Computed values

Task: estimate the r²SCAN+U+rVV10 shifted to the HSE06 gap result for CsLiMnCl₆ (P312).
Answer: refractive index at long wavelengths 1.88, electronic permittivity 3.54, refractive index at 589 nm 2.09, birefringence at long wavelengths 0.031, birefringence at 589 nm 0.079 and onset of direct absorption at 1 per μm 2.41 eV

Task: estimate the r²SCAN+U result for BaV4O8 (C2/m).
Answer: elastic constant (C46) -2.7 GPa

Q: What does r²SCAN+rVV10 shifted to the HSE06 gap give for SrCdAsI (R-3m)?
A: The refractive index at long wavelengths is 2.61, the electronic permittivity is 6.82, the refractive index at 589 nm is 3.03, the birefringence at long wavelengths is 0.153, the birefringence at 589 nm is 0.351 and the onset of direct absorption at 1 per μm is 1.89 eV.

Q: What does r²SCAN give for YTaO₂(TeO₃)₂ (Cmce)?
A: The hole mass (along b) is 1.2 m_e and the hole mass (along a) is 1.6 m_e.

Task: estimate the r²SCAN result for Y₂RuB₆ (Pbam).
Answer: bulk modulus 206 GPa

Task: estimate the r²SCAN result for NiPdAuIn (F-43m).
Answer: states at the Fermi level 0.47 per eV per atom

Task: estimate the r²SCAN result for Cu₂ZnGeSe₂S₂ (Fmm2).
Answer: mean Bader charge (Cu) 0.48 e, mean Bader charge (Zn) 0.89 e, mean Bader charge (Ge) 1.16 e, mean Bader charge (Se) -0.67 e and mean Bader charge (S) -0.84 e

Q: What does r²SCAN+rVV10 give for Na2Mg3SnAs4 (Cm)?
A: The band centre from the valence band top (filled shells, As 4p) is -1.86 eV.

Q: What does r²SCAN give for CaLaZn2Ga2 (P-3m1)?
A: The nearest neighbours (Zn–Ga) is 2.58 Å, the nearest neighbours (Ca–Zn) is 3.16 Å and the nearest neighbours (La–Ga) is 3.24 Å.

Q: What does r²SCAN+rVV10 give for C₂₀H₂₀AgF₆N₄P (I-4)?
A: The gap slope with pressure is -210 meV/GPa, the calculated gap slope with log volume is 2.34 eV, the calculated least direct gap slope with log volume is 2.35 eV and the hydrostatic bulk modulus is 11.2 GPa.

Task: estimate the r²SCAN result for Hf₃TiCu₂ (P4mm).
Answer: mean Bader basin volume (Hf) 18.3 Å³, mean Bader basin volume (Ti) 12.6 Å³ and mean Bader basin volume (Cu) 18.7 Å³

Task: estimate the r²SCAN+rVV10 result for TlGaGeTe₃ (Cmcm).
Answer: states at Fermi level with spin-orbit coupling 0.016 per eV per atom

Task: estimate the r²SCAN+rVV10 result for Cu₂GaSnTe₄ (I-42m).
Answer: reflectance (450 nm) 33 %, reflectance (550 nm) 34 %, reflectance (633 nm) 35 % and reflectance (650 nm) 34 %

Task: estimate the r²SCAN+rVV10 result for KZnNpSe₃ (Cmcm).
Answer: mean Bader charge (K) 0.83 e, mean Bader charge (Zn) 0.70 e, mean Bader charge (Np) 1.78 e and mean Bader charge (Se) -1.10 e

Q: What does r²SCAN+U give for LiTiP₂O₇ (P2₁)?
A: The nearest neighbours (P–O) is 1.51 Å, the nearest neighbours (Li–O) is 1.95 Å and the nearest neighbours (Ti–O) is 1.96 Å.

Q: What does r²SCAN give for Sr6PdAu (R-3)?
A: The magnetisation is 0.009 T and the spin polarisation at Fermi level is 5 %.

Task: estimate the r²SCAN result for LaRhPtP (P4/nmm).
Answer: reflectance (450 nm) 40 %, reflectance (550 nm) 38 %, reflectance (633 nm) 39 % and reflectance (650 nm) 40 %

Task: estimate the r²SCAN+U+rVV10 result for Na₂Cr₃Cl₈ (C2/m).
Answer: energy above hull 19 meV/atom and density 2.65 g/cm³

Task: estimate the r²SCAN+rVV10 result for PaHCl (R-3m).
Answer: mean Bader basin volume (Pa) 22.1 Å³, mean Bader basin volume (H) 6.1 Å³ and mean Bader basin volume (Cl) 24.7 Å³

Task: estimate the r²SCAN+U+rVV10 result for Li4MoBr6F (F-43m).
Answer: volume 25.8 Å³ per atom

Task: estimate the r²SCAN result for SrBiO2I (Cmcm).
Answer: shear modulus 23.0 GPa, Young's modulus 58.2 GPa, Poisson ratio 0.27, density 6.49 g/cm³, hydrostatic bulk modulus 37.3 GPa and universal anisotropy index 1.2

Task: estimate the r²SCAN+rVV10 result for Na₂UI₆ (R-3).
Answer: mean electron effective mass 25.00 electron masses

Task: estimate the r²SCAN result for TiTaAu (P4/nmm).
Answer: volume 17.2 Å³ per atom

Q: What does r²SCAN+U shifted to the HSE06 gap give for Rb₂UBr₄F₂ (C2/m)?
A: The refractive index at 589 nm (at 46° from c) is 1.64, the refractive index at 589 nm (at 36° from a) is 1.74 and the refractive index at 589 nm (along b) is 1.76.